First-principles data

Task: estimate the r2SCAN meta-GGA result for Ni6SnSb (P-6m2).
Answer: density of states within about 0.4 eV of the Fermi level 0.743 states/eV per atom, highest zone-centre vibration of the computed cell 265.7 cm⁻¹ and energy of mixing from Ni3Sn and Ni3Sb in the P63/mmc structure -3.891 meV/atom

Q: What does DFT (PBEsol) give for potassium diiodoaurate (C2/m)?
A: The mean electronic relative permittivity is 2.816 and the long-wavelength refractive index (mean over directions) is 1.678.

Task: estimate the SOGGA result for YHfInGa (F-43m).
Answer: lowest optical phonon at the zone centre (negative if imaginary) 114.1 cm⁻¹

Task: estimate the r2SCAN meta-GGA result for ordered Hf0.5Zr0.5PtGa2 (Amm2) (at 8 gigapascals).
Answer: volume 15.9 Å³ per atom

Q: What does PET-OMat-S (machine-learned potential) give for V2Co3Ni (Cmmm) (at 5 gigapascals)?
A: The volume is 11.0 Å³ per atom.

Task: estimate the DFT (PBEsol) result for Ca2SbBr (R-3m) (remark: doubtful).
Answer: mean electronic relative permittivity 7.235 and long-wavelength refractive index (mean over directions) 2.690

Task: estimate the HSE06 hybrid DFT result for ordered LiBa0.5Ca0.5As (P-3m1).
Answer: energy of formation -1.15 eV per atom

Q: What does DFT-LDA give for Li2CdI4 (P-42m) ((001) biaxial strain, ε = -1.2%) (remark: without LO-TO splitting)?
A: The top optical phonon is 336 cm⁻¹.

Q: What does GFN1-xTB (tight binding) give for InGa2P2As (I-4m2) (at 1 GPa) (remark: without LO-TO splitting)?
A: The top optical phonon is 344 cm⁻¹.

Experimentally, BaSnO3 (Pm-3m) has a band gap of 3.1 eV (perovskite).
Task: estimate the HSE06 hybrid DFT result for perovskite barium tin oxide.
Answer: calculated band gap 2.59 eV

Q: What does MACE-MPA-0 (machine-learned potential) give for Ni2Al (P-62m)?
A: The energy of formation is -0.43 eV per atom.

Q: What does PET-OMAD-S (machine-learned potential) give for Rb2LaBiTeS3 (Pm)?
A: The shear modulus (Hill average) is 16.60 GPa, the Young's modulus (Hill average) is 42.07 GPa, the highest zone-centre vibration of the computed cell is 216.0 cm⁻¹, the energy of mixing from Rb2LaBiTe4 and Rb2LaBiS4 in the P2/m structure is 4.108 meV/atom, the Poisson's ratio (Hill average) is 0.267 and the longitudinal speed of sound in a polycrystal is 3.262 km/s.

Q: What does r2SCAN meta-GGA give for NaBrCl2 (R-3m) (remark: doubtful: it relaxed to a cell whose proportions differ from the given one's by over 8%)?
A: The volume is 26.3 Å³ per atom.

Task: estimate the PBEsol+DMFT result for IrCo2Ga3 (P4/mmm).
Answer: largest lasting moment of a d shell in the paramagnet 0.270 μB, largest instantaneous moment of a d shell 1.383 μB and mass enhancement of the quasiparticles 1.527

Task: estimate the r2SCAN meta-GGA result for MnGa (P213).
Answer: density of states within about 0.2 eV of the Fermi level 0.554 states/eV per atom, spin polarisation near the Fermi level -69.21 % and largest spin moment on one atom 3.396 μB

Task: estimate the OFR2 result for Nb2CN (Cmc21).
Answer: volume 11.1 Å³ per atom

Task: estimate the HSE06 hybrid DFT result for SrPtGe3 (Fmm2).
Answer: volume 20.5 Å³ per atom

Task: estimate the optB88-vdW result for Ti4C2SbAs (P-6m2) (on the lattice of Sc4C2SbAs).
Answer: density of states within about 0.2 eV of the Fermi level 0.660 states/eV per atom

Q: What does DFT (PBEsol) give for Cu2CdSnTeS3 (Cm)?
A: The energy of formation is -0.35 eV per atom.

Task: estimate the DFT-LDA result for Ta2Co (I4/mcm).
Answer: density of states within about 0.2 eV of the Fermi level 0.865 states/eV per atom

Q: What does r2SCAN meta-GGA give for Ga2AlP2As (Imm2) ((010) biaxial strain, ε = +2%)?
A: The longest distance from As to its first shell of neighbours is 2.465 Å and the strain normal to the (010) plane is -0.969 %.

Task: estimate the HSE06 hybrid DFT result for SrSnP2O8 (P-3).
Answer: energy of formation -2.43 eV per atom

Q: What does DFT (PBEsol) give for BaPb2O3 (C2/c)?
A: The hole mass (harmonic mean over directions) is 0.609 m_e, the shear modulus (Hill average) is 17.32 GPa, the Young's modulus (Hill average) is 45.29 GPa, the highest zone-centre vibration of the computed cell is 503.2 cm⁻¹, the Poisson's ratio (Hill average) is 0.307 and the longitudinal speed of sound in a polycrystal is 2.814 km/s.

Task: estimate the HSE06 hybrid DFT result for TaRhZn2 (P4mm).
Answer: energy of formation -0.36 eV per atom